Calculations on ScCoSi (Pnma, #62) with r2SCAN yield a mean Bader charge on scandium atoms of 1.56 e, a mean Bader charge on cobalt atoms of -0.86 e and a mean Bader charge on silicon atoms of -0.70 e.

With r2SCAN, we obtain for V2RhAl2 (I4/mmm, #139) a mean Bader charge on vanadium atoms of 0.03 e, a mean Bader charge on rhodium atoms of -2.49 e and a mean Bader charge on aluminum atoms of 1.22 e.

With r2SCAN, we obtain for Rh4Pd5Ge4 (I4/m) a mean Bader charge on rhodium atoms of -0.25 e, a mean Bader charge on palladium atoms of -0.18 e and a mean Bader charge on germanium atoms of 0.48 e.

With r2SCAN+rVV10, we obtain for Rb2HgI2F2 (I4/mmm) a mean Bader charge on rubidium atoms of 0.85 e, a mean Bader charge on mercury atoms of 0.85 e, a mean Bader charge on iodine atoms of -0.48 e and a mean Bader charge on fluorine atoms of -0.80 e.

Calculations on Mg30ZnNbO32 (P4/mmm, #123) with r2SCAN yield a mean Bader charge on magnesium atoms of 1.74 e, a mean Bader charge on zinc atoms of 1.32 e, a mean Bader charge on niobium atoms of 1.38 e and a mean Bader charge on oxygen atoms of -1.72 e.

Calculations on Hf4Ni2Ga5 (P2/m, #10) with r2SCAN yield a mean Bader charge on hafnium atoms of 1.44 e, a mean Bader charge on nickel atoms of -1.25 e and a mean Bader charge on gallium atoms of -0.65 e.

With r2SCAN, we obtain for Ca3Pt5Al6 (Pmmn) a mean Bader charge on calcium atoms of 1.39 e, a mean Bader charge on platinum atoms of -2.93 e and a mean Bader charge on aluminum atoms of 1.75 e.

With r2SCAN, we obtain for Ba2Pd2Al (Fdd2, #43) a mean Bader charge on barium atoms of 1.13 e, a mean Bader charge on palladium atoms of -1.50 e and a mean Bader charge on aluminum atoms of 0.73 e.

Calculations on Rb2In2Sb3 (P21/c, #14) with r2SCAN+rVV10 yield a mean Bader charge on rubidium atoms of 0.75 e, a mean Bader charge on indium atoms of 0.43 e and a mean Bader charge on antimony atoms of -0.79 e.

With r2SCAN, we obtain for Ba3Au2Sn3 (Cmcm) a mean Bader charge on barium atoms of 1.29 e, a mean Bader charge on gold atoms of -1.05 e and a mean Bader charge on tin atoms of -0.58 e.

With r2SCAN+rVV10, we obtain for C5H8N6OS2 (P-1, #2) a mean Bader charge on carbon atoms of 0.90 e, a mean Bader charge on hydrogen atoms of 0.32 e, a mean Bader charge on oxygen atoms of -1.24 e, a mean Bader charge on nitrogen atoms of -1.18 e and a mean Bader charge on sulfur atoms of 0.62 e.

Calculations on MgAl2Ge2 (P-3m1, #164) with r2SCAN yield a mean Bader charge on magnesium atoms of 1.62 e, a mean Bader charge on aluminum atoms of 1.81 e and a mean Bader charge on germanium atoms of -2.62 e.